Simulation summary

* Bi₃Sb₃S₂Te₇ (P1, No. 1): HSE06+D3 lattice constant a 4.297 Å, lattice constant b 10.58 Å, lattice constant c 11.17 Å, density 6.664 g/cm³, mean distance to the nearest neighbour 2.832 Å, mean spacing of the layers 10.31 Å
* NbCrCo (Amm2, No. 38), neutral antisite Nb on the Co sublattice (Nb_Co) (next to 4 Co, 2 Cr and 6 Nb), 36-atom cell, from the pure elements: DFT-HSE06 (remark: doubtful: it includes the strain energy of another functional's geometry) formation energy 0.03 eV
* γ′-trinickel aluminide: DFT-PBEsol magnetic moment 0.18 μB/atom [experiment: saturation moment per atom = 0.0575 μB (L12)]
* Ni₃AgIn₂ (P-6m2, No. 187), neutral antisite Ag on the Ni sublattice (Ag_Ni), 36-atom cell, from the pure elements: OFR2 (remark: doubtful: it includes the strain energy of another functional's geometry) formation energy 0.38 eV
* FePd₃ (P6₃/mmc, No. 194), Cu at the Fe position (Cu_Fe), 1 in 6: r²SCAN+rVV10 density of states within about 0.4 eV of the Fermi level 0.743 states/eV per atom, spin polarisation near the Fermi level -41.00 %, net spin moment of the cell 22 μB, largest spin moment on one atom 3.576 μB
* MnGa3 (Fmmm): DFT-PBEsol (remark: doubtful: two programs disagree under PBEsol) Poisson's ratio (Hill average) 0.350, longitudinal speed of sound in a polycrystal 4.446 km/s
* Ca₃SnSe₄ (Pm-3m, No. 221): DFT-PBEsol elastic Debye temperature 296.5 K
* Co₆SiGe₂ (P-62m, No. 189): DFT-HSE06 (remark: doubtful: the cells may be in different spin or electronic states, so their differences needn't come from the stated change) density of states within about 0.4 eV of the Fermi level 0.340 states/eV per atom, spin polarisation near the Fermi level -30.89 %, largest spin moment on one atom 1.776 μB
* (100) HgZn₂Te₃ surface (I-4m2, No. 119), 8.8 Å film: Stillinger-Weber (force field) surface energy 0.60 J/m2
* ScInAl (P-6m2, No. 187): WC density of states within about 0.2 eV of the Fermi level 0.434 states/eV per atom, mean Fermi velocity 4.906 10⁵ m/s
* (100) SiSn surface (C2, No. 5), 8.5 Å film, hydrogen-capped: DFT-HSE06 computed smallest direct gap 2.352 eV
* (100) Nb₃N surface (Pnma, No. 62), 8.2 Å film: PET-MAD-S 1.6 (machine-learned potential) surface energy 2.46 J/m2